DFT results

* PbMo6Se8 [R-3]: HSE06 computed band gap including spin-orbit coupling 0.00 eV [measured: band gap 0 eV (Chevrel phase, a metal, no gap)]